Simulation summary

1. HoCoSi [Pnma]: DFT (PBEsol) average volume per atom 15.7 Å3/atom
2. zinc aluminum tantalum nitride Zn₂AlTaN₄ [Pna2₁, #33]: HSE06 hybrid DFT average volume per atom 12.0 Å3/atom
3. BaGeO(TeO3)2 [C2]: r²SCAN+rVV10 average volume per atom 14.3 Å3/atom
4. GaSiTe2 [P3m1]: r²SCAN+D4 average volume per atom 29.2 Å3/atom
5. Cs8Mg3Zn9Te16 [P2]: r2SCAN meta-GGA average volume per atom 35.9 Å3/atom
6. DyScHg2 [Fm-3m]: r2SCAN meta-GGA average volume per atom 23.3 Å3/atom
7. thallium titanium sulfide TlTiS₂ [P6₃/mmc, #194]: r2SCAN meta-GGA average volume per atom 22.8 Å3/atom
8. RePt₃ intermetallic [R-3m, #166]: r2SCAN meta-GGA average volume per atom 15.1 Å3/atom